First-principles data

Q: What does DFT-r2SCAN give for a neutral lanthanum vacancy (VLa) in NaLa(SO4)2 (#2) (La-rich)?
A: The formation energy without structural relaxation is 16.93 eV and the change in total magnetic moment is 1 Bohr magnetons.

Q: What does DFT-r2SCAN give for a neutral titanium vacancy (VTi) in TiAu2 (#139) (Ti-rich)?
A: The formation energy without structural relaxation is 2.23 eV and the change in total magnetic moment is 1.7 Bohr magnetons.

Q: What does DFT-r2SCAN give for a neutral carbon vacancy (VC) in LaNi2B2C (#139) (C-rich)?
A: The formation energy without structural relaxation is 1.45 eV and the change in total magnetic moment is 0.0 Bohr magnetons.

Q: What does DFT-r2SCAN give for a neutral niobium vacancy (VNb) in Nb4GaC2P (#187) (site 2g at 0 0 0.36, Nb-rich)?
A: The formation energy without structural relaxation is 3.81 eV and the change in total magnetic moment is 0.0 Bohr magnetons.

Task: estimate the DFT-r2SCAN result for a neutral Hf vacancy in HfReSi (P-62m) (Hf-rich).
Answer: formation energy without structural relaxation 5.96 eV and change in total magnetic moment 0.0 Bohr magnetons

Q: What does DFT-r2SCAN give for a neutral sulfur vacancy (VS) in stannite Ag2ZnSnS4 (S-rich)?
A: The formation energy without structural relaxation is 2.71 eV and the change in total magnetic moment is 0.0 Bohr magnetons.

Q: What does DFT-r2SCAN give for a neutral sulfur vacancy (VS) in orthorhombic AgInS2 (site 4a at 0.07 0.62 0.36, S-rich)?
A: The formation energy without structural relaxation is 3.16 eV and the change in total magnetic moment is 0.0 Bohr magnetons.

Task: estimate the DFT-r2SCAN result for a neutral barium vacancy (VBa) in BaY2Zn3 (#123) (Ba-rich).
Answer: formation energy without structural relaxation 1.74 eV

Task: estimate the r2SCAN+rVV10 result for a neutral bismuth vacancy (VBi) in BaZnBi2 (#139) (site 4c at 0 0.5 0, Bi-rich).
Answer: formation energy without structural relaxation 1.25 eV

Task: estimate the DFT-r2SCAN result for a neutral oxygen vacancy (VO) in SiO2 (#9) (site 4a at 0.46 0.33 0.31, O-rich).
Answer: formation energy without structural relaxation 6.86 eV and change in total magnetic moment 0.0 Bohr magnetons

Task: estimate the DFT-r2SCAN result for a neutral boron vacancy (VB) in ThMoB4 (#65) (site 4h at 0.13 0 0.5, B-rich).
Answer: formation energy without structural relaxation 3.40 eV and change in total magnetic moment -1.3 Bohr magnetons

Q: What does r2SCAN+rVV10 give for a neutral sulfur vacancy (VS) in Ba2US6 (#137) (site 8g at 0.25 0.56 0.42, S-rich)?
A: The formation energy without structural relaxation is 0.99 eV and the change in total magnetic moment is 0.0 Bohr magnetons.